C [Fd-3m], As on C's site next to a vacancy of C, charge 0, spin 1/2, about C2h symmetry, nucleus: C with 4 C at 1.54 to 1.56 Å, 1.54 Å from the atom with the most spin, mean of 4 alike; PBEsol on HSE06 geometries; isotropic ¹³C hyperfine coupling a -3.86 MHz; axial ¹³C hyperfine coupling b (A∥ = a + 2b) 0.74 MHz; net spin on the atom (in its Voronoi cell) 0.003 electrons
Si (silicon), pair made of substitutional gold and substitutional carbon (Au$_{Si}$–C$_{Si}$), charge -1, spin 1, about C3v symmetry, nucleus: C with 3 Si at 1.92 Å and 1 Au at 2.26 Å, part of the defect, 2.26 Å from the atom with the most spin; r2SCAN on HSE06 geometries (remark: in a test radical the isotropic part was over 25% off the all-electron value); isotropic ¹³C hyperfine coupling a -3.23 MHz; axial ¹³C hyperfine coupling b (A∥ = a + 2b) -1.48 MHz
BN (boron nitride) [F$\bar{4}$3m], carbon substituting for nitrogen (C$_{N}$), charge 0, spin 1/2, about C3v symmetry, nucleus: C with 4 B at 1.56 to 1.74 Å, part of the defect and with the most spin; DD-PBE0 on HSE06 geometries; isotropic ¹³C hyperfine coupling a 12.1 MHz; axial ¹³C hyperfine coupling b (A∥ = a + 2b) 43.1 MHz; net spin on the atom (in its Voronoi cell) 0.373 electrons
4H-silicon carbide, pair made of oxygen substituting for carbon and a silicon-site vacancy (O$_{C}$–V$_{Si}$), 4H polytype, charge 0, spin 1, on the hexagonal site of C and the quasi-cubic site of Si, about Cs symmetry, nucleus: C with 3 Si at 1.82 to 1.84 Å, with the most spin, mean of 2 alike; hybrid DFT (HSE06); isotropic ¹³C hyperfine coupling a 62.8 MHz; axial ¹³C hyperfine coupling b (A∥ = a + 2b) 24.8 MHz; net spin on the atom (in its Voronoi cell) 0.575 electrons; net s spin on the atom (in its PAW sphere) 0.027 electrons; net p spin on the atom (in its PAW sphere) 0.284 electrons
β-Si3N4 [P63/m], interstitial C, charge 0, spin 1, about Cs symmetry, nucleus: C with 1 N at 1.40 Å and 3 Si at 1.86 Å, part of the defect, 1.4 Å from the atom with the most spin; PBEsol on HSE06 geometries; isotropic ¹³C hyperfine coupling a -16.1 MHz; axial ¹³C hyperfine coupling b (A∥ = a + 2b) -1.02 MHz; net spin on the atom (in its Voronoi cell) 0.138 electrons
α-quartz SiO2 [P3221], C on O's site next to Sn on Si's site, charge +1, spin 1/2, about C1 symmetry, nucleus: C with 2 O at 1.36 to 1.42 Å and 1 Si at 1.97 Å, part of the defect and with the most spin; PBEsol on HSE06 geometries (remark: this charge is never the stable one); isotropic ¹³C hyperfine coupling a 147 MHz; axial ¹³C hyperfine coupling b (A∥ = a + 2b) 70.4 MHz; net spin on the atom (in its Voronoi cell) 0.664 electrons
MgO (magnesium oxide), carbon substituting for oxygen (C$_{O}$), charge +2, spin 1, about C2v symmetry, nucleus: C with 1 O at 1.39 Å and 4 Mg at 2.10 to 2.30 Å, part of the defect and with the most spin; r2SCAN on HSE06 geometries (remark: this charge is never the stable one; in a test radical the isotropic part was over 25% off the all-electron value); isotropic ¹³C hyperfine coupling a 105 MHz; axial ¹³C hyperfine coupling b (A∥ = a + 2b) -37.9 MHz
Si$_2$N$_2$O (disilicon dinitride oxide) [Cmc2$_1$], pair made of carbon substituting for nitrogen and a nitrogen-site vacancy (C$_{N}$–V$_{N}$), charge -1, spin 1/2, about C1 symmetry, nucleus: C with 3 Si at 1.76 Å, part of the defect, 3.06 Å from the atom with the most spin; DD-PBE0 on HSE06 geometries; isotropic ¹³C hyperfine coupling a -4.18 MHz; axial ¹³C hyperfine coupling b (A∥ = a + 2b) -0.49 MHz; net spin on the atom (in its Voronoi cell) -0.004 electrons